Simulation summary

crystal, symmetry, system, theory, remark, result
Sc6SiS5(010), C2/m, 11.0 Å thick, HSE06, doubtful: it includes the strain energy of another functional's geometry, surface energy 1.03 J/m2
Y7Pt3, P63mc, "neutral H_i, supercell of 40 atoms", r²SCAN, "doubtful: the cells may differ in a second way, such as a distortion that only some of them made, so their differences needn't come from the stated change", density of states within about 0.4 eV of the Fermi level 1.158 states/eV per atom
Ba8SrPt4, P-1, "neutral C_i, supercell of 26 atoms", r²SCAN, -, density of states within about 0.4 eV of the Fermi level 0.631 states/eV per atom
Ba2AuN(11-20), R3m, 7.9 Å thick, PBEsol, -, electron affinity 1.87 eV
Hf6CuAs2, P31m, "neutral Va_Hf (11-fold site), 27-atom host supercell, chemical potentials taken from the elemental phases", optB86b-vdW, doubtful: it includes the strain energy of another functional's geometry, defect formation energy 2.99 eV
hexagonal potassium bismuthide(0001), P63/mmc, 5.4 Å thick, MS1, -, electron affinity 1.79 eV
Sr2VInAl2S8, P-42m, -, PBEsol, -, bulk modulus 37 GPa
Sr2Ti2As2OF2(100), I4/mmm, 4.0 Å thick, r²SCAN, -, surface energy 0.97 J/m2